First-principles data

PBE+D3(BJ) predicts that Cl_S in ZrSnSSe3 in P3m1 (1/4 substitution) has a lattice constant a of 3.744 Å, a lattice constant c of 11.99 Å, a mean distance from the doped site to its 3 nearest neighbours of 2.698 Å and a change in volume per atom of -0.136 %.
GGA-PBEsol gives Hf_Nb in TiNbCo4 in F-43m (1/4 substitution) a lattice constant a of 6.628 Å, a mean distance from the doped site to its 16 nearest neighbours of 2.806 Å and a change in volume per atom of 0.793 %.